Simulation summary

At the PBEsol level, the (010) face of Y4SnTe4 (C2/m) (4.3 Å thick layer) shows an electron affinity χ of 4.20 eV.
According to r2SCAN+rVV10, a nanosheet of TiSn3S3Se5 (Pm) (1-layer-thick film) (remark: doubtful) has an electron affinity χ of 5.92 eV.
According to r2SCAN, the (001) face of Mg2GeSi2O8 (C2/m) (7.6 Å thick layer) has an electron affinity χ of 4.14 eV.
According to PBEsol, the (010) surface of CsCl2 (C2/m) (9.4 Å film) has an electron affinity χ of 4.02 eV.
At the r2SCAN level, the (11-20) face of KYO2 (P63/mmc) (3.4 Å thick layer) shows an electron affinity χ of 1.05 eV.
According to TM, the (010) surface of Rb3LaCl6 (C2/m) (8.0 Å film) (remark: doubtful: the run may have ended in a false, metastable or unconverged electronic or spin state) has an electron affinity χ of 2.28 eV.
At the HSE06 level, the (100) surface of Ga5As2Sb3 (I-4m2) (4.2 Å film) shows an electron affinity χ of 3.77 eV.
According to HISS, the (001) surface of NaInSi2O6 (C2/c) (5.1 Å film) has an electron affinity χ of 3.77 eV.